Simulation summary

20 nm P-doped Si layer (1×10²¹ cm⁻³) on a substrate doped with B (1×10¹⁸ cm⁻³) after annealing at 1250 °C for 0.0015 s by r2SCAN solubility by mass action in a pair-diffusion simulation => active dopant at the surface 33.8 10¹⁹ cm⁻³
35-nm-thick silicon with 2×10²⁰ As atoms/cm³ on a wafer with 1×10¹⁸ B atoms/cm³ following heat treatment at 1000 °C for 3 s by r2SCAN solubility by mass action in a pair-diffusion simulation => active dopant at the surface 8.14 10¹⁹ cm⁻³
32-nm-thick silicon with 3.2×10²⁰ P atoms/cm³ on a wafer with 5×10¹⁸ Ga atoms/cm³ following heat treatment at 1200 °C for 0.001 s by r2SCAN solubility by mass action in a pair-diffusion simulation => active dopant at the surface 25.7 10¹⁹ cm⁻³
Ga-doped Ge (60 nm, 4×10²⁰ cm⁻³) on P-doped Ge (1×10¹⁷ cm⁻³) annealed for 0.03 s at 850 °C by VASP (PBE) => active dopant at the surface 37.8 10¹⁹ cm⁻³
Si:As (20 nm, 1×10²¹ cm⁻³) on Si:In (1×10¹⁸ cm⁻³) annealed 8 s at 950 °C with interstitial ratio CI/CI* = 3 by r2SCAN solubility by mass action in a pair-diffusion simulation => active dopant at the surface 7.79 10¹⁹ cm⁻³
junction formed from 60 nm of Ge containing 2×10¹⁹ Ga atoms/cm³ over 1×10¹⁶ As atoms/cm³ by a drive-in of 0.15 s at 750 °C by r2SCAN solubilities by mass action, with pair-diffusion equations => active dopant at the surface 2.00 10¹⁹ cm⁻³
100 nm of Ge with 4×10²⁰ cm⁻³ Ga on 1×10¹⁶ cm⁻³ Sb, after 6 s at 780 °C by VASP (PBE) => active dopant at the surface 35.9 10¹⁹ cm⁻³
20-nm-thick silicon with 7×10²⁰ P atoms/cm³ on a wafer with 1×10¹⁸ In atoms/cm³ following heat treatment at 1250 °C for 0.005 s by r2SCAN solubility by mass action in a pair-diffusion simulation => active dopant at the surface 33.4 10¹⁹ cm⁻³